Calculated properties

Sb2 Te3, Te primary knock-on atom (PKA), tetradymite structure, 3-fold coordinated by Sb, 140-atom supercell at 0 K, r2SCAN+rVV10 lattice constants, recoil ~3° from [0001] and 53° from a bond direction, impact parameter 2.3 Å with the Te atom 3.8 Å ahead, single trajectory at 11.9 eV recoil energy | HSE06 on r2SCAN geometries (remark: not checked against measurements) | excess potential energy ΔE_pot over the pristine lattice at the trajectory's highest-energy snapshot 9.14 eV